Crystal  Space group  System  Functional  Remark  Result
zirconium(IV) oxide  P42/nmc  Pt substitutional on Zr  r2SCAN  -  Q_Bader(Pt), q = -4 -0.04 e
in-layer Pt interstitial defect in free-standing ML 2H-WSe2  -  -  HSE06  the same atoms are lower as another defect; such sites, shapes and spins missed their lab check  Bader (QTAIM) charge of the Pt atom, q = 0 -0.60 e; total spin magnetization for charge state -1 1 μ_B; separation between the Pt atom and its closest neighbour, Se, for q = -1 2.33 Å; Bader (QTAIM) charge of the Pt atom, q = -1 -0.57 e